Computed values

Formula, Space group, System, Functional, Remark, Result
Na3CdOF3, P4/mmm, -, derived from G₀W₀@HSE06, -, widening of HSE06's gap by G0W0 1.24 eV
Pd2Al3O7, P3, -, r2SCAN meta-GGA, the magnetic order is undecided, largest atomic moment 0.31 μB; magnetisation 0.02 T; size of the spin polarisation at Fermi level 78 %; lead of parallel spins over the best other order 1 meV per magnetic atom
HgSnBi2, R-3m, -, r2SCAN+rVV10, -, relative energy of the chalcopyrite form 46 meV per atom
TiFeAl (113) surface, Cmcm, -, DFT (PBEsol), -, surface energy 2.16 J/m²
CaYFe4Si4, P4/mmm, -, r2SCAN meta-GGA, -, volume 15.7 Å³ per atom
Be2SiSe4, I-4, -, r2SCAN+rVV10, -, density 4.34 g/cm³; energy above competing phases 44 meV/atom; cohesive energy 4.05 eV/atom
CaY2HfSe6, C2/c, -, r2SCAN meta-GGA, -, magnetic moment 0.00 μB per atom
Zr3Se7, C2/m, -, r2SCAN+rVV10, -, formation energy -1.43 eV per atom
Hf4S5, Pca21, -, r2SCAN+rVV10, -, magnetic moment 0.00 μB per atom
NaV2O5, Pmmn, -, r2SCAN+U, -, largest atomic moment 0.39 μB; magnetisation 0.00 T; lead of parallel spins over the best other order -8 meV per magnetic atom
lithium iron arsenide (LiFeAs), P4/nmm, -, DFT (PBEsol), -, density 5.41 g/cm³; states at Fermi level 0.24 per eV per atom
TaC2O6, P1, -, r2SCAN+rVV10, -, volume 12.9 Å³ per atom
Ga2Sn2O3, P21/m, -, r2SCAN+rVV10, -, density 6.48 g/cm³; energy above competing phases 202 meV/atom; cohesive energy 4.41 eV/atom; states at Fermi level 0.23 per eV per atom
Hf3Ti4Fe16Sb, P-43m, -, r2SCAN meta-GGA, -, shear modulus 89 GPa; Young's modulus 223 GPa
Cs3BiTe3, P213, "light: 520, lifetime: 1, gap: HSE06, bands: semilocal", "HSE06, with r2SCAN's spin-orbit correction", -, calculated band gap in the cell 1.86 eV
Cs4CuGaTe4, I222, -, r2SCAN+rVV10, -, volume 41.5 Å³ per atom